Sr3CdF8 (Pm-3m), on the lattice of Ca3CdF8 | PBE+D3 | computed Eg (direct): 5.602 eV